First-principles data

crystal; symmetry; case; method; length of lattice vector a [angstrom]; cell length b [angstrom]; c [angstrom]; ⟨dNN⟩ (dopant site, 4-fold coordination) [angstrom]; ΔV_atom/V_atom [%]
GaAl3PSb2As; Pm; Te_{Sb} (next to 4 Al), 1 out of 8; r²SCAN; 6.768; 4.151; 7.212; 2.742; 0.462